Simulation summary

Formula; System; Theory; Mean S-Cu bond length between it and the substrate before the kick [Å]; Bader charge on the kicked S atom before the kick [e]; pre-recoil average Bader net charge of the copper atoms bonded to it [e]
initially bare Cu(110), then modified (added S: 1.4 per nm²); recoil ejection of S from the surface, kick along the outward normal to the S atom, which has 5 S-Cu bonds to the surface and is outermost, 0.72 nm² cell at 0 K; r2SCAN meta-GGA; 2.36; -0.72; 0.13